Crystal, Symmetry, Case, Functional, Largest long-lived d-shell local moment in the paramagnetic state [μ_B], Instantaneous d-shell moment (maximum over sites) [μ_B], QP mass enhancement
Co4Ni, Immm, -1.2% biaxial strain in the (100) plane, PBEsol+DMFT, 0.851, 1.634, 2.281